DFT results

Crystal; Space group; Method; Remark; E_mix (ref. La3Pt4Zn4 and La3Pt4Cd4, both Immm) [meV/atom]
CdLa3Pt4Zn3; Cm; vdW-DF-cx; doubtful: it includes the strain energy of another functional's geometry; 3.935